{"formula": "wurtzite GaN", "sg": "P63mc", "case": "Mn on Ga's site next to interstitial N, charge 0, spin 5/2, about C1 symmetry, nucleus: Ga with 4 N at 1.92 to 1.96 Å, 3.13 Å from the atom with the most spin", "xc": "HSE06 hybrid DFT", "remark": "a state with opposed spins is lower; not HSE06's ground state", "Voronoi spin population of the atom [electrons]": 0.009, "site-projected net spin of s character (PAW sphere) [electrons]": 0.003, "p-orbital spin population in the atom's PAW sphere [electrons]": 0.003, "atomic d spin population ρd (PAW sphere) [electrons]": 0.002}
{"formula": "hexagonal lanthanum oxide", "case": "Ge on the La site (Ge_La), charge -2, spin 1/2, about C1 symmetry, nucleus: O with 1 Ge at 1.98 Å and 5 La at 2.61 to 2.97 Å, 1.98 Å from the atom with the most spin", "xc": "PBEsol on HSE06 geometries", "remark": "this charge is never the stable one", "¹⁷O A_iso [MHz]": -1.42, "A_dip(¹⁷O) (A∥ = A_iso + 2A_dip) [MHz]": -6.50, "¹⁷O nuclear quadrupole coupling e²Qq/h [MHz]": -3.04, "Voronoi spin population of the atom [electrons]": 0.056}
{"formula": "(110) surface of germanium with every outermost atom terminated by a single hydrogen atom", "case": "etch step (*Ge)(*GeH)2GeCl + Cl2(g) → (*Ge)(*GeH)GeCl2 + *GeHCl (Cl2 breaking the Ge-Ge chain bond), 1.36 nm² surface cell", "xc": "r²SCAN+rVV10", "remark": "its k-points omit Γ, so the gap may be too wide", "highest occupied level of the slab relative to the vacuum level before reaction [eV]": -5.20, "LUMO level of the slab before the etch step (E_vac = 0) [eV]": -3.08}
{"formula": "baddeleyite-type hafnium oxide", "case": "Ni on the Hf site (Ni_Hf), defect charge -2, spin magnetic moment 2 μB", "xc": "HSE06 (partly with r²SCAN force constants) + T-matrix", "remark": "not checked against measurements; the defect's scattering is probably a little low; a charged defect's resonance can depend on the cell's size; leaves out scattering by the defect's spin or reorientation; the host's anharmonic force constants fit less well than usual", "lowest phonon scattering resonance frequency (sharp or broad) from phase-shift analysis [THz]": 4.3}
{"formula": "crystalline ZnSe (F-43m) containing 6.25 As_Se impurities per hundred Se sites (1.4×10²¹ cm⁻³)", "case": "periodic dopants in the neutral charge state, lattice vectors of the r2SCAN-relaxed undoped host, spin-orbit effects omitted", "xc": "r2SCAN meta-GGA", "remark": "not checked against measurements", "number of free holes contributed by each dopant atom": 1}
{"formula": "ordinary Si-O bond near the interface of HfSiO4 with Si(001)", "case": "0.1 Å into the Si from interface 1, the upper (001) face of Si against HfSiO4, total charge 0, reaction: among the atoms of Si-O + H2O, a step that breaks O-H and forms Si-O and O-H", "xc": "HSE06 hybrid DFT", "remark": "one path at one site in one model; a more direct path may be much lower; not checked against measurements", "TS energy referenced to the separated reactants, neutral site and gas-phase H2O [eV]": 1.65}
{"formula": "amorphous In-Zn oxide (In:Zn = 1:3)", "case": "O atom (bonded to 1 In and 3 Zn; 2.95 Å from the defect) at interstitial H (charge -1; as a hydroxyl; nearest metals Zn at 2.3 Å, Zn at 2.4 Å, Zn at 2.4 Å, In at 2.7 Å and Zn at 2.8 Å)", "xc": "HSE06 on r²SCAN geometries", "remark": "such values missed their lab check; a learned potential made the glass; it may ionize in a larger cell; metals trap two of the electrons, and in HSE06 such forms are almost never as stable as charge +1; includes a lasting rearrangement of the glass; the sign means little, as η is near 1", "¹⁷O quadrupolar coupling constant C_Q [MHz]": -2.68}
{"formula": "Hf diffusing along the (11-22)[1-100] STGB of hcp Ru", "xc": "r2SCAN meta-GGA", "remark": "this method missed its lab check", "segregation energy relative to the most stable site in bulk Ru (negative = favourable) [eV]": -0.54}
{"formula": "freestanding (211)-oriented antipolar Pbca Hf0.5Zr0.5O2 thin film with a thickness of 5 cation layers", "case": "+1.5% equibiaxial strain, adsorbate-free, plane-by-plane Hf/Zr alternation, hkl relative to a 10.0 × 5.2 × 5.1 Å cell", "xc": "r²SCAN+rVV10", "remark": "not checked against measurements; it may have no barrier to the lower form; only metastable", "surface stress along the 7.39 Å cell edge (tensile positive) [N/m]": 3.29, "surface stress perpendicular to the 7.39 Å cell edge (tensile positive) [N/m]": 3.55, "surface shear stress magnitude along the 7.39 Å cell vector [N/m]": 0.00}
{"formula": "cubic SrTiO3", "sg": "Pm-3m", "case": "Ir on Ti's site", "xc": "DD-RSH-CAM", "remark": "a further charge may be stable", "maximum stable charge state [e]": 3, "lowest charge state that is stable [e]": -1}
{"formula": "manganese substituted for silicon at the (113) twin boundary in C54-structured TiSi2", "case": "substituting on the most compressed Si site, one solute atom per 0.72 nm², with a the shortest axis and c the longest", "xc": "r2SCAN meta-GGA", "remark": "not checked against measurements", "segregation energy relative to a substitutional site in bulk TiSi2 (negative = favorable segregation) [eV]": -0.42}
{"formula": "P replacing Si at the NiSi2(111)/TiN(111) coincidence interface (Si-terminated NiSi2, Ti-terminated TiN)", "case": "most favorable segregation site, 1 solute per 0.88 nm², supercell with 7:12 surface cells, rotation angle 10.9°, in-plane strains in TiN of -2.8% and -2.8%", "xc": "r2SCAN meta-GGA", "remark": "an idealized interface, with no sites tried inside the TiN", "nearest Ni neighbour distance from the P solute [Å]": 2.31, "nearest Ti neighbour distance from the P solute [Å]": 2.56, "nearest Si neighbour distance from the P solute [Å]": 2.88, "Bader charge of the P solute [e]": -0.96, "atomic volume of the P solute (Voronoi) [Å3]": 14.5}
{"formula": "amorphous SiO2 with one OH group to six Si (modelled as Si36O75H6)", "case": "one Cl2 molecule, at one cell's lowest site, centred 2.83 Å from the nearest atom of the undisturbed glass, closest contact Cl to O 2.58 Å", "xc": "rev-vdW-DF2 on r²SCAN+rVV10 geometries", "remark": "not checked against measurements; the glass is a bond-switching model", "ΔE_sol (free gas → dissolved state, negative if exothermic) [eV]": -0.34}
{"formula": "a-InGaZnO (In:Ga:Zn = 10:1:1)", "case": "O atom (neighbours Ga at 1.81 Å (which has 4 O), Zn at 1.88 Å (4 O), In at 2.15 Å (5 O); 3.6 Å from the defect) at an O vacancy (charge 0; the missing O was bonded to 2 In and 1 Ga; nearest metals In at 1.7 Å, Ga at 1.8 Å, In at 2.6 Å, Zn at 3.7 Å and Ga at 3.8 Å)", "xc": "r2SCAN meta-GGA", "remark": "not checked against measurements; a learned potential made the glass; with the core hole its sign may differ", "initial-state contribution to the O 1s binding energy shift from the average over O atoms in the defect-free film [eV]": 0.08, "initial-state ΔBE(O 1s) vs. the same atom without the defect [eV]": -0.36}
{"formula": "IGZO", "sg": "#10", "case": "Mg–Zn defect pair (Mg_Zn–Zn_Ga), ordered cations, spin moment of 1 μB in the 0 charge state and 0 μB in the -1 charge state", "xc": "r2SCAN meta-GGA", "offset ΔQ of the potential energy curve minima for charge states 0 and -1 [amu^½ Å]": 1.11, "maximum ionic displacement between the 0 and -1 charge states [Å]": 0.10}
{"formula": "intermediate 2 for water attack cleaving the Si–Ge bond of Si(GeH3)(OH)2–GeH3, a cluster model of SiGe, in aqueous solution", "case": "3 further explicit waters, in pure water, associative path; at this point: with the bond broken and a new group on the center", "xc": "ωB97M-V/SMD//B3LYP-D4", "IAO atomic charge on the departing Ge atom [e]": -0.29}
{"formula": "cubic yttrium oxide", "case": "Si on the Y site (Si_Y), 6-fold O-coordinated Y site, mean distance 2.28 Å, total magnetic moment 1 μB for q = 0 and 0 μB for q = -1, metastable configuration for q = 0", "xc": "HISS", "remark": "it has rearranged away from the named sites; one charge is never the lowest (negative U); the host also self-traps holes; such values missed their lab check", "PL FWHM (0 K, hole capture, initial charge -1) [eV]": 0.64}
{"formula": "α-AlF3(01-12) at the hexacoordinated surface site", "case": "ligand transfer F* + NbCl5 → Cl* + NbFCl4, which hands Cl to a top Al atom (originally bonded to 6 F), 1.92 nm² surface cell", "xc": "RPBE//r²SCAN+rVV10", "remark": "not checked against measurements", "most strongly bound state energy found, relative to the isolated reactants [eV]": -0.31, "reaction energy from the most stable bound state found to the separated products [eV]": 0.47}
{"formula": "carbon", "sg": "#227", "case": "S–vacancy pair (S_C–V_C), spin magnetic moments of 1 and 0 μB in charge states -1 and -2, respectively", "xc": "HISS", "remark": "such barriers missed their lab check, and real ones can be far lower", "classical barrier to electron trapping by the defect in charge state -1, from configuration-coordinate curves [eV]": 1.35, "Marcus electron-capture barrier, q = -1 [eV]": 0.49}
{"formula": "Fe on Mo's site beside a vacancy of Te in free-standing monolayer 2H-MoTe2", "xc": "r²SCAN+rVV10 + spin-orbit coupling", "remark": "such values missed their lab check", "(+/0) thermodynamic transition level above the valence band edge [eV]": -0.07, "(+/0) thermodynamic transition level below the conduction band edge [eV]": 1.11, "charge-state transition energy E(+1/0) on the absolute vacuum scale [eV]": -5.01, "(0/−) thermodynamic transition level above the valence band edge [eV]": 0.61, "(0/−) thermodynamic transition level below the conduction band edge [eV]": 0.43, "charge-state transition energy E(0/-1) on the absolute vacuum scale [eV]": -4.34}
{"formula": "S-covered ZrN(100) at a coverage of 1.2 S atoms/nm², starting from the clean surface", "case": "reaction H2S(g) → S(surface) + H2(g), 0.84 nm² surface cell", "xc": "RPBE//r²SCAN+rVV10", "remark": "not checked against measurements", "average reaction energy from zero to this coverage [eV]": -1.19}
{"formula": "Co substituting for Ru at the Σ7 (321)[-111] symmetric tilt grain boundary in CsCl-type RuAl", "case": "3.0 solute atoms per nm²", "xc": "DFT-LDA", "remark": "the functionals differ on the solute's moment", "Co solute magnetic moment [Bohr magnetons]": 0.00}
{"formula": "InAlP2", "sg": "#115", "case": "Ti interstitial (Ti_i)", "xc": "DD-RSH-CAM", "remark": "a lower state may be missing; a further charge may be stable; this method missed its lab check", "maximum stable charge state [e]": 3, "lowest charge state that is stable [e]": 0.00}
{"formula": "α-cristobalite SiO2(101) with 4.9 single silanols per nm²", "case": "band of the Si-O stretch of O bonded to Hf and Si (mixed with the Hf-O stretch of O bonded to Hf and Si; one mode per cell) at the reacting site before the step O-HfCl3* + HCOOH → O-HfCl2(O2CH)* + HCl (earlier: HfCl4 binds at O-H and loses Cl as HCl), 1.6 nm² cell", "xc": "rev-vdW-DF2", "remark": "not checked against measurements", "per-cell infrared absorption intensity for light polarized normal to the surface [km/mol]": 370}